DFT results

ωB97M-V//ωB97X-D3(BJ) run on gas-phase dissociative electron attachment e⁻ + SiMe2(SH) → SiMe2 + SH⁻ (remark: not checked against measurements) finished: thermochemical threshold at 0 K = 0.48 eV
PBE0-D3(BJ)//ωB97X-D3(BJ) run on gas-phase dissociative electron attachment e⁻ + Hf(SiMe3)Cl3 → HfCl3 + SiMe3⁻ (remark: not checked against measurements) finished: thermochemical threshold at 0 K = 1.94 eV
CCSD(T)//ωB97X-D3(BJ) run on SnHBr2 + Br⁻ channel of DEA to gaseous SnHBr3 (remark: not checked against measurements) finished: thermochemical threshold at 0 K = -0.10 eV
B2GP-PLYP-D3(BJ)//ωB97X-D3(BJ) run on fragmentation of an isolated CoCl(OH) molecule into CoCl⁻ and OH upon electron attachment (remark: not checked against measurements) finished: thermochemical threshold at 0 K = 2.82 eV
ωB97M-V//ωB97X-D3(BJ) run on gas-phase dissociative electron attachment e⁻ + Ge(CH2tBu)Cl3 → GeCl3⁻ + CH2tBu (remark: not checked against measurements) finished: thermochemical threshold at 0 K = -0.59 eV
B2GP-PLYP-D3(BJ)//ωB97X-D3(BJ) run on gas-phase dissociative electron attachment e⁻ + dmae → (CH3)2NCH2CH2⁻ + O, parent molecule: 2-dimethylaminoethoxyl radical (remark: not checked against measurements) finished: thermochemical threshold at 0 K = 3.68 eV
CCSD(T)//ωB97X-D3(BJ) run on process SnFCl2(g) + e⁻ → SnCl2(g) + F⁺(g) + 2e⁻ (remark: not checked against measurements) finished: thermochemical threshold at 0 K = 20.19 eV
PBE0-D3(BJ)//ωB97X-D3(BJ) run on gas-phase dissociative ionization e⁻ + Hf(EtCp)(NMe2)3 → Hf(EtCp)(NMe2)2⁺ (rearranged) + NMe2 + 2 e⁻ (remark: not checked against measurements) finished: thermochemical threshold at 0 K = 8.59 eV
B2GP-PLYP-D3(BJ)//ωB97X-D3(BJ) run on gas-phase dissociative ionization e⁻ + CoEt(CO)3 → CoEt(CO)2 + CO⁺ + 2 e⁻ (remark: not checked against measurements) finished: thermochemical threshold at 0 K = 15.55 eV
PBE0-D3(BJ)//ωB97X-D3(BJ) run on gas-phase dissociative electron attachment e⁻ + Si(OMe)3(OEt) → Si(OMe)3⁻ + OEt (remark: not checked against measurements; a structure keeps a stray imaginary mode) finished: thermochemical threshold at 0 K = 3.70 eV
r²SCAN-D4//ωB97X-D3(BJ) run on gas-phase dissociative ionization e⁻ + Ti(NMe2) → Ti + NMe2⁺ + 2 e⁻ (remark: not checked against measurements; a ground state's spin is unsure; the ion is taken intact, though it has a lower isomer) finished: thermochemical threshold at 0 K = 12.08 eV
ωB97M-V//ωB97X-D3(BJ) run on dipolar dissociation (DD) channel e⁻ + SiF2I → F⁻ + [SiFI]⁺ + e⁻ (gas phase) (remark: not checked against measurements) finished: thermochemical threshold at 0 K = 10.65 eV
B2GP-PLYP-D3(BJ)//ωB97X-D3(BJ) run on gas-phase dissociative ionization e⁻ + SnCl2(NMe3) → SnCl(NMe3) + Cl⁺ + 2 e⁻ (remark: not checked against measurements) finished: thermochemical threshold at 0 K = 17.03 eV
ωB97M-V//ωB97X-D3(BJ) run on GeH(CO)⁻ formation by electron attachment to gas-phase GeH2(CO) with loss of a neutral hydrogen atom (remark: not checked against measurements) finished: thermochemical threshold at 0 K = 1.50 eV
r²SCAN-D4//ωB97X-D3(BJ) run on gas-phase dissociative ionization e⁻ + BCl2(acac) → BCl(acac) + Cl⁺ + 2 e⁻, acac: acetylacetonato (remark: not checked against measurements) finished: thermochemical threshold at 0 K = 16.31 eV
B2GP-PLYP-D3(BJ)//ωB97X-D3(BJ) run on CF3C(O)C(CF3)2⁻ formation by electron attachment to gas-phase C5F10O with loss of a neutral fluorine atom, parent molecule: perfluoro(3-methyl-2-butanone) (remark: not checked against measurements) finished: thermochemical threshold at 0 K = 0.23 eV
CCSD(T)//ωB97X-D3(BJ) run on process BHBr2(g) + e⁻ → BHBr(g) + Br⁺(g) + 2e⁻ (remark: not checked against measurements) finished: thermochemical threshold at 0 K = 16.03 eV
B2GP-PLYP-D3(BJ)//ωB97X-D3(BJ) run on ionizing electron–Te(SiH3)2 collision producing Te(SiH3) + SiH3⁺ + 2e in the gas phase (remark: not checked against measurements) finished: thermochemical threshold at 0 K = 10.71 eV
B2GP-PLYP-D3(BJ)//ωB97X-D3(BJ) run on the gas-phase dissociative ionization e⁻ + ZrF3Cl → ZrF3 + Cl⁺ + 2 e⁻ (remark: not checked against measurements) finished: thermochemical threshold at 0 K = 17.98 eV
ωB97M-V//ωB97X-D3(BJ) run on ionizing electron–WCl5(C2H4) collision producing WCl5 + C2H4⁺ + 2e in the gas phase (remark: not checked against measurements) finished: thermochemical threshold at 0 K = 10.57 eV
CCSD(T)//ωB97X-D3(BJ) run on gas-phase dissociative ionization e⁻ + GaEt → Ga⁺ + C2H5 + 2 e⁻ (remark: not checked against measurements) finished: thermochemical threshold at 0 K = 8.41 eV
PBE0-D3(BJ)//ωB97X-D3(BJ) run on the gas-phase ion-pair formation e⁻ + Mo(NtBu)2(NMe2)2 → Mo(NtBu)2(NMe2)⁺ + NMe2⁻ + e⁻ (remark: not checked against measurements) finished: thermochemical threshold at 0 K = 9.00 eV
CCSD(T)//ωB97X-D3(BJ) run on ionizing electron–BH3(OH2) collision producing BH3 + H2O⁺ + 2e in the gas phase (remark: not checked against measurements) finished: thermochemical threshold at 0 K = 12.98 eV
PBE0-D3(BJ)//ωB97X-D3(BJ) run on SiF⁻ formation by electron attachment to gas-phase SiF2 with loss of a neutral fluorine atom (remark: not checked against measurements) finished: thermochemical threshold at 0 K = 5.44 eV